Calculated properties

TcBe22 (Fd-3m)
functional: r2SCAN
rms displacement along one axis at 0 K (Tc): 0.029 Å
rms displacement along one axis at 0 K (Be): 0.064 Å

Ti2AlC (R3m)
functional: r2SCAN
rms displacement along one axis at 0 K (Ti): 0.037 Å
rms displacement along one axis at 0 K (Al): 0.056 Å
rms displacement along one axis at 0 K (C): 0.051 Å

BaCuFeF7 (Cc)
functional: r2SCAN+U
rms displacement along one axis at 0 K (Ba): 0.040 Å
rms displacement along one axis at 0 K (Cu): 0.044 Å
rms displacement along one axis at 0 K (Fe): 0.041 Å
rms displacement along one axis at 0 K (F): 0.066 Å

CuMg2GaSe4 (I-42m)
functional: r2SCAN
rms displacement along one axis at 0 K (Cu): 0.056 Å
rms displacement along one axis at 0 K (Mg): 0.060 Å
rms displacement along one axis at 0 K (Ga): 0.045 Å
rms displacement along one axis at 0 K (Se): 0.044 Å

Li3BS3 (Pnma)
functional: r2SCAN
rms displacement along one axis at 0 K (Li): 0.098 Å
rms displacement along one axis at 0 K (B): 0.064 Å
rms displacement along one axis at 0 K (S): 0.060 Å

TiFeRuSn (F-43m)
functional: r2SCAN
rms displacement along one axis at 0 K (Ti): 0.040 Å
rms displacement along one axis at 0 K (Fe): 0.039 Å
rms displacement along one axis at 0 K (Ru): 0.032 Å
rms displacement along one axis at 0 K (Sn): 0.031 Å

Sr2Si5N8 (Pmn21)
functional: r2SCAN
rms displacement along one axis at 0 K (Sr): 0.042 Å
rms displacement along one axis at 0 K (Si): 0.039 Å
rms displacement along one axis at 0 K (N): 0.054 Å

LiInO2 (I41/amd)
functional: r2SCAN
rms displacement along one axis at 0 K (Li): 0.104 Å
rms displacement along one axis at 0 K (In): 0.033 Å
rms displacement along one axis at 0 K (O): 0.059 Å